Calculations on Cs$_{4}$ZnCl$_{6}$ (space group Im-3m) with DFT (LDA) yield a calculated energy gap of 3.64 eV.

Calculations on C54 TiSi2 (space group Fddd) (+2% uniaxial strain along [010]) with DFT (LDA) yield a calculated energy gap of 0.00 eV. Experiment gives unstrained TiSi2 (face-centred orthorhombic, Fddd) a band gap of 0 eV (a metal, no gap).

Calculations on Sn$_{3}$Zn$_{5}$Se$_{7}$Te (space group Pm) with DFT (LDA) yield a calculated energy gap of 1.19 eV.

Calculations on MgCd$_{5}$S$_{3}$Se$_{3}$ (space group P3m1) with HSE06@PBE yield a calculated energy gap of 1.60 eV.